Calculated properties

- As2Se3 glass, reaction As-Se + HCl → As-Cl + H-Se of one molecule with one As-Se bond, lowest found in a search over such bonds: r²SCAN on r²SCAN+rVV10 geometries (remark: barely checked against measurements; a learned potential made the glass; probably about 0.2 eV too low, to judge by coupled cluster on molecules; the attacked bond doesn't fully break) transition-state energy relative to the gas-phase molecule and pristine glass 0.59 eV
- polar orthorhombic (Pca21) HfO2 with Ho on 12.5% of the cation sites and compensating vacancies on 3.12% of the O sites, stress-free, one quasi-random Hf28Ho4O62 cell, single domain, axis 1 the long one and 3 along the polarization as counted from fluorite: r²SCAN+rVV10 (remark: not checked against measurements) elastic constant C44 80 GPa, elastic constant C55 61 GPa, elastic constant C66 107 GPa
- H:3C-SiC(001) (2×1 reconstruction), neutral B atom on Si's site, 1.52 nm² cell: HSE06-D3(BJ)//r²SCAN+rVV10 (remark: r2SCAN+rVV10 missed its lab check; a carrier lies partly on the slab's underside; includes a rearrangement of the surface; its electronic state is in doubt; may include the trapping of the dopant's carrier) segregation energy from layer 9 to layer 3 (beneath a dimer row), negative if favorable -0.32 eV
- PbF2(111) in the β phase, reaction Pb* + F* + SiCl4(g) → PbCl* + SiFCl3(g) at a top Pb atom (originally bonded to 7 F), 1.35 nm² cell: HSE06-D3(BJ)//r²SCAN+rVV10 (remark: not checked against measurements; may include a rearrangement of the surface) reaction energy ΔE for taking up the ligand -0.69 eV
- reaction Al(Me-amd)* → Al* + Me-amd* on Al-terminated Ni2Al3(10-11), Me-amd: N,N'-dimethylacetamidinate: rev-vdW-DF2 (remark: this method puts whole depositions too far uphill) ΔEr (each adsorbed species calculated separately) -0.45 eV
- N dangling bond (backed by two Si and one Ga) near the interface of Si3N4 on the polar faces of Al0.25Ga0.75N, 1.4 Å into the amorphous Si3N4 from interface 1, the metal face, (0001), of Al0.25Ga0.75N against Si3N4: TASK (remark: one site in one model; the glass itself may hold the carrier; the carrier is trapped on other atoms nearby; the same calculation in HSE06 missed its lab check) defect transition level (0/-1) above EV of Al0.25Ga0.75N 0.97 eV
- amorphous HfO2/amorphous Al2O3 heterostructure, Al atom (bonded to 3 O at 1.76 to 1.80 Å and 1 Al at 2.72 Å; 1.6 Å from the defect's centre; 3.1 Å into the amorphous Al2O3 from the interface) at an O vacancy (charge 0; 3.1 Å into the amorphous Al2O3 from the interface) in a stack: HSE06 ΔSCF (remark: atoms' shifts narrowly missed their lab check; one small model of the interface; the frozen core made Al's shifts 12% off in test molecules) Al 2p chemical shift from the average binding energy in the bulk-like region of the amorphous Al2O3 in the absence of the defect -0.55 eV
- amorphous In2O3, reaction In-O + H2S → In-SH + H-O of one molecule with one In-O bond, lowest found in a search over such bonds: r²SCAN on r²SCAN+rVV10 geometries (remark: the same calculation in r2SCAN+rVV10 missed its lab check on reaction energies; a learned potential made the glass; the search is unsure in glasses with a metal; includes a lasting rearrangement of the glass) ΔE_rxn (vs. free molecule + empty glass, negative = favourable) 1.30 eV
- t-hafnium dioxide, In_{Hf}: r²SCAN with HSE06 band edges (remark: a further charge may be stable; this method missed its lab check) upper limit of the stable charge-state range 1 e
- first intermediate in the aqueous oxidation of the Si-Ge bond of SiH2(OH)-GeH3 (a cluster model of SiGe) by H2O2 with F⁻, 3 further explicit waters, etchant at 1 mol/L, its parts already together, multistep oxidation; at this point: adduct: ωB97M-V/SMD//B3LYP-D4 Wiberg bond index of the Si–Ge bond to the leaving group 0.90, IAO charge on the central Si atom 0.92 e, IAO charge on the leaving Ge 0.14 e
- a-In–Ga–Zn–O with cation ratio In:Ga:Zn = 1:3:6, O atom (bonded to 1 Ga and 2 Zn; to 1 Ga and 3 Zn without the defect; 2.89 Å from the defect) at an O vacancy holding one H (charge -1; as H on metal; the missing O was bonded to 1 Ga and 3 Zn; nearest metals Zn at 1.9 Å, Zn at 2.0 Å, Ga at 2.1 Å, Zn at 2.7 Å and Ga at 2.8 Å): r²SCAN (remark: such values missed their lab check; a learned potential made the glass; metals trap two of the electrons, and in HSE06 such forms are almost never as stable as charge +1) ¹⁷O NMR quadrupolar coupling parameter C_Q 4.03 MHz, asymmetry parameter of the nuclear quadrupole interaction 0.48
- amorphous Si3N4 with 4.3 F and 4.3 NH per nm², etch step (*N)2SiF2 + Cl(g) → (*N)SiClF2 + *N• (Cl• breaking the Si-N back bond, from the Si side; once the site has reacted with 1 HF), at a site where one Si atom starts bonded to F at 1.58, F at 1.58, N at 1.73, N at 1.74 Å, 1.16 nm² cell: r²SCAN+rVV10 (remark: this method missed its lab check on barriers; a barrierless path may exist; a higher saddle may lie on the way; a lower path may exist; any barrier to the etchant's arrival is left out; its edge-sharing tetrahedra may be unusually reactive; one patch of a glass that a learned potential made; one site of one small amorphous model; semilocal DFT tends to lower or remove radicals' barriers; the saddle covers only a later part of the step; the surface is metastable, as it has a lower form; without the halogen atom's spin-orbit coupling) relative energy of the transition state, with the separated reactants as zero -0.11 eV
- oxygen-modified monolayer MoS2 with 5.7 O per nm², recoil ejection of S from the surface, kick along the outward normal to the S atom, which has 2 S-Mo and 1 S-S bonds to the surface and lies 4.55 Å below the highest atom, 1.40 nm² cell at 0 K: HSE06 on r²SCAN geometries (remark: not checked against measurements) rigid dissociation energy for loss of neutral S (no atoms relaxed) 4.88 eV
- the aqueous cleavage of the In-O bond of InF2(H2O)-OIn(OH)2(H2O) (a cluster model of In2O3) by water, 3 further explicit waters, in pure water, hydrolysis: ωB97M-V/C-PCM//B3LYP-D4 (remark: this method missed its lab check; includes the metal's uptake of water; the metal may hold too few waters; forms with a further bridge, which can be much lower, were left out) relative Gibbs energy of the pre-reactive complex (25 °C, separated reactants as zero) -99.8 kJ/mol, Gibbs energy of activation Δ‡G from separated reactants (indium–oxygen bond cleavage, T = 25 °C) -52.5 kJ/mol, ΔG(separated reactants → product complex) at 25 °C -72.6 kJ/mol
- gaseous TaCl(OH), name: chloro(hydroxo)tantalum: G0W0@ωB97X-D3(BJ)//ωB97X-D3(BJ) (remark: not checked against measurements; a ground state's spin is unsure) negative of the energy of occupied level 1 relative to vacuum, counted from the highest, degenerate levels grouped 7.4 eV, negative of the energy of occupied level 2 relative to vacuum, counted from the highest, degenerate levels grouped 8.4 eV, negative of the energy of occupied level 3 relative to vacuum, counted from the highest, degenerate levels grouped 11.8 eV, negative of the energy of occupied level 4 relative to vacuum, counted from the highest, degenerate levels grouped 12.7 eV, negative of the energy of occupied level 5 relative to vacuum, counted from the highest, degenerate levels grouped 13.0 eV, negative of the energy of occupied level 6 relative to vacuum, counted from the highest, degenerate levels grouped 18.0 eV
- AuAl (P21/m), interstitial Cl, having pushed one Au off its site, cell with β = 92°: r²SCAN (remark: not checked against measurements; a lower pair with a displaced host atom isn't counted; may depend on the cell's size) relative formation energy of Cl (most stable site = 0) under extreme Au-rich conditions, at which a native defect forms at no energy cost 1.05 eV, relative formation energy of Cl (most stable site = 0) under extreme Al-rich conditions, at which a native defect forms at no energy cost 2.01 eV, formation energy relative to the most stable Cl site, at the midpoint of the chemical potential range 1.53 eV
- aqueous Ge(OH)3-SiH3 + NH2O⁻ reaction (Ge–Si cleavage, SiGe cluster model), 3 further explicit waters, etchant at 1 mol/L, associative path: ωB97M-V/SMD//B3LYP-D4 (remark: this method missed its lab check) relative electronic energy of the pre-reactive complex (separated reactants set to zero) -73.2 kJ/mol, Eel(TS1, Ge-O formation) − Eel(separated reactants) -61.6 kJ/mol, ΔE_elec of the first intermediate (adduct) vs. separated reactants -74.7 kJ/mol, ΔE(TS2, Ge–Si cleavage) relative to separated reactants 19.8 kJ/mol, electronic energy of IM2 (bond cleaved, new group attached to the centre) with respect to the isolated reactants 9.3 kJ/mol, TS3 electronic energy (H transfer, vs. free reactants) 29.9 kJ/mol
- H-covered InP(001)-2×2, reaction GaCl3(g) + H* → GaCl2* + HCl(g) (exchange with a surface group; the molecule's Cl atom bonds to the surface group's H atom, and the rest of the molecule stays on the surface) at a surface P atom, one H on each dimer, 1.39 nm² cell: r²SCAN+rVV10 (remark: the saddle may be that of another motion) zero-point correction to Ea from the adsorbed state -0.04 eV, ZPE correction to the transition state energy, referenced to the separated reactants -0.03 eV
- HfZrO4 (Pc), F on O's site next to La on Zr's site, polar orthorhombic phase, Hf and Zr in alternate (001) planes, charge -1, spin 1/2, on the O site with 1 Hf and 2 Zr at a mean 2.11 Å, about C1 symmetry, nucleus: Zr with 7 O at 2.07 to 2.22 Å, 3.3 Å from the atom with the most spin: PBEsol on HSE06 geometries (remark: hardly checked against measurements for such a metal; this charge is never the stable one; the orbital term is left out, and may be large; the isotropic part lacks core polarization) anisotropic component (A∥ − A_iso)/2 of the ⁹¹Zr hyperfine tensor -4.66 MHz
- diamond cubic Si (Fd-3m), Au on Si's site next to Bi on Si's site, charge -1, spin 1/2, about C1 symmetry: PBEsol on HSE06 geometries net spin magnetization summed over all Au sites 0.14 electrons, net spin magnetization summed over all Bi sites 0.01 electrons, net spin magnetization summed over all Si sites 0.85 electrons
- tungsten (#229), randomly distributed substitutional S on W sites, 6.0 per 100 lattice sites: PBEsol (remark: not fully relaxed) theoretical density 18.8 g/cm³, volume dilatation referred to a perfect lattice of as many sites (uncertain by no less than 0.5 percentage points) -0.6 %
- Sc/V co-substituted ZrO2 (monoclinic, P21/c) with cation fractions of 3.12% and 3.12%, respectively, stress-free, one quasi-random Zr30ScVO64 cell: PBEsol (remark: not checked against measurements) total energy difference with respect to the polar Pca2_1 polymorph -48.8 meV per formula unit
- amorphous In-Ga oxide (In:Ga = 1:5), Ga atom (bonded to 5 O; 2.61 Å from the defect) at interstitial H (charge -1; as a hydroxyl; nearest metals Ga at 2.6 Å, Ga at 2.7 Å, Ga at 2.8 Å, Ga at 2.9 Å and Ga at 3.0 Å): r²SCAN (remark: not checked against measurements; a learned potential made the glass; metals trap two of the electrons, and in HSE06 such forms are almost never as stable as charge +1; includes a lasting rearrangement of the glass; without the cell's charged background, about 0.2 eV higher per unit of positive charge; with the core hole its sign may differ) Ga 1s binding energy shift in the initial-state approximation, relative to the Ga mean in the pristine film -0.17 eV, Ga 1s binding energy shift without final-state effects, relative to the same atom in the absence of the defect -0.10 eV
- 4H-SiC(000-1) with H on all other sites, reaction SiF4(g) → SiF3* + F* (dissociative adsorption) at two neighbouring top atoms (bare C and bare C), 0.98 nm² cell: HSE06-D3(BJ)//r²SCAN+rVV10 (remark: not checked against measurements) adsorption energy of the reactant before it reacts (negative values mean binding) -0.36 eV, reaction energy with the separated reactants as the zero of energy, to the product -2.10 eV